Simulation summary

Within DFT-r2SCAN, a 2D sheet of TiZrS2Se2 (+2% in-plane uniaxial strain perpendicular to the shortest lattice vector) is found to have a conduction band minimum below the vacuum level of 5.53 eV. Within DFT (LDA), a 2D sheet of ferric chloride (remark: not the ground state) is found to have a conduction band minimum below the vacuum level of 7.04 eV. Within DFT-PBE, a 2D sheet of hafnium disulfide is found to have a conduction band minimum below the vacuum level of 5.09 eV. A sheet of TlGaTe2 was studied in PBEsol+D3(BJ) (remark: doubtful), where its conduction band minimum below the vacuum level equals 3.58 eV. Within PBE+SOC, a 2D sheet of SnSb2Te4 (isotropic in-plane strain of -0.8%) is found to have a conduction band minimum below the vacuum level of 4.36 eV. Within DFT-PBEsol, a 2D sheet of tin monosulfide is found to have a conduction band minimum below the vacuum level of 3.21 eV. A sheet of ZnGeSe2 (on the lattice of CdGeSe2) was studied in DFT (LDA) (remark: doubtful), where its conduction band minimum below the vacuum level equals 5.51 eV. A sheet of MnBi2S4 was studied in DFT (LDA), where its conduction band minimum below the vacuum level equals 5.15 eV. A 2D sheet of LiO4Cl was studied in PBE0@PBE, where its conduction band minimum below the vacuum level equals 0.87 eV. A sheet of Sb2Te3 was studied in DFT-HSE06, where its conduction band minimum below the vacuum level equals 4.14 eV. A sheet of W2SSe3 was studied in WC (remark: doubtful), where its conduction band minimum below the vacuum level equals 3.75 eV. Within DFT-PBEsol, a 2D sheet of Bi4Te3Se3 is found to have a conduction band minimum below the vacuum level of 4.89 eV. Within HSEsol, a 2D sheet of zirconium disulfide (isotropic in-plane strain of -1.5%) is found to have a conduction band minimum below the vacuum level of 5.16 eV. A 2D sheet of GeSSe was studied in vdW-DF-C09 (remark: doubtful), where its conduction band minimum below the vacuum level equals 5.59 eV. Within DFT-PBE, a 2D sheet of indium(III) telluride (lattice fixed to that of Sb2Te3) is found to have a conduction band minimum below the vacuum level of 4.10 eV. Within r²SCAN+rVV10, a 2D sheet of Zr2S3Se (lattice fixed to that of Sn2S3Se) is found to have a conduction band minimum below the vacuum level of 5.28 eV.